{"formula": "AsRhTe", "sg": "#198", "xc": "DFT (r2SCAN)", "formation energy [eV/atom]": -0.55}
{"formula": "Ca2MnPCl3", "sg": "P3m1", "xc": "DFT (r2SCAN)", "formation energy [eV/atom]": -2.10}
{"formula": "O₁₁Ti₆", "sg": "#12", "xc": "r2SCAN+U", "formation energy [eV/atom]": -3.24, "observed": "O11Ti6 (P-1): formation enthalpy = -5248.1 kJ/mol (298 K)"}
{"formula": "K₂SO₄ (potassium sulphate)", "sg": "#36", "xc": "DFT (PBE)", "formation energy [eV/atom]": -1.84, "observed": "K2SO4 (arcanite, Pnma): formation enthalpy = -1437.8 kJ/mol (298 K)"}
{"formula": "BeK₂O₂", "sg": "#14", "xc": "DFT (r2SCAN)", "formation energy [eV/atom]": -2.01}
{"formula": "FeSe₅Sr₄", "sg": "#12", "xc": "DFT (r2SCAN)", "formation energy [eV/atom]": -1.89}
{"formula": "NiB (nickel monoboride)", "sg": "#198", "xc": "DFT (r2SCAN)", "formation energy [eV/atom]": -0.04, "observed": "NiB (orthorhombic, Cmcm): formation enthalpy = -46.4 kJ/mol (298 K)"}
{"formula": "Cl₇ISiTa", "sg": "#6", "xc": "r2SCAN+rVV10", "formation energy [eV/atom]": -1.41}
{"formula": "KIn3S4", "sg": "I422", "xc": "DFT (r2SCAN)", "formation energy [eV/atom]": -0.85}
{"formula": "CoMnNiO₆", "sg": "#149", "xc": "r2SCAN+U", "formation energy [eV/atom]": -1.09}
{"formula": "Al₆AuNiY₂", "sg": "#99", "xc": "DFT (r2SCAN)", "formation energy [eV/atom]": -0.62}
{"formula": "As₄BrKO₆", "sg": "#191", "xc": "DFT (PBE)", "formation energy [eV/atom]": -1.31}